{"formula": "elementary step SiH2F* → SiH2* + F* at the Ni/Si-terminated (111) surface of NiSi", "xc": "harmonic transition-state theory on r²SCAN+rVV10//rev-vdW-DF2", "remark": "the same calculation in rev-vdW-DF2 missed its lab check on barriers", "log₁₀ of the forward rate constant k_f (s⁻¹) at 200 °C": 6.9, "log₁₀ of the forward rate constant k_f (s⁻¹) at 300 °C": 7.8, "log₁₀ of the forward rate constant k_f (s⁻¹) at 400 °C": 8.5, "300 °C reverse rate constant per site at unit coverages, log10(k/s⁻¹)": 2.8}
{"formula": "transfer of one hydrogen atom from adsorbed MoO(NH2)(OH) to the Mo/N-terminated β-Mo2N(001) surface to leave adsorbed MoO2(NH2)", "xc": "harmonic transition-state theory on rev-vdW-DF2", "remark": "this method missed its lab check on barriers", "log₁₀ of the forward rate constant k_f (s⁻¹) at 200 °C": 4.2, "log₁₀ of the forward rate constant k_f (s⁻¹) at 300 °C": 5.7, "log₁₀ of the forward rate constant k_f (s⁻¹) at 400 °C": 6.8, "300 °C reverse rate constant per site at unit coverages, log10(k/s⁻¹)": -1.1}
{"formula": "CH3NH2* dissociation into CH3* and NH2* on Ru(0001)", "xc": "harmonic transition-state theory on optB88-vdW//rev-vdW-DF2", "remark": "the same calculation in rev-vdW-DF2 missed its lab check on barriers", "log₁₀ of the forward rate constant k_f (s⁻¹) at 200 °C": -6.8, "log₁₀ of the forward rate constant k_f (s⁻¹) at 300 °C": -3.2, "log₁₀ of the forward rate constant k_f (s⁻¹) at 400 °C": -0.7, "300 °C reverse rate constant per site at unit coverages, log10(k/s⁻¹)": -6.8, "log10 of the probability of reaction per surface impingement from the gas at 300 °C": -8.4}
{"formula": "C2H6* → C2H5* + H* on Rh(211)", "xc": "harmonic transition-state theory on rev-vdW-DF2", "remark": "this method missed its lab check on barriers", "log₁₀ of the forward rate constant k_f (s⁻¹) at 200 °C": 8.5, "log₁₀ of the forward rate constant k_f (s⁻¹) at 300 °C": 9.1, "log₁₀ of the forward rate constant k_f (s⁻¹) at 400 °C": 9.6, "300 °C reverse rate constant per site at unit coverages, log10(k/s⁻¹)": 6.3, "log10 of the probability of reaction per surface impingement from the gas at 300 °C": -2.1}